AgClF [C2/c]; r2SCAN shifted to the HSE06 gap; refractive index at long wavelengths: 3.48; electronic permittivity: 12.1; birefringence at long wavelengths: 1.607; birefringence at 589 nm: 0.817; onset of direct absorption at 1 per μm: 1.67 eV; computed onset above band gap: 0.02 eV